DFT results

Compound & Symmetry & Method & Cell volume per atom [A^3/atom] \\
\hline
GaAl₃N₄ & Pm & r2SCAN & 11 \\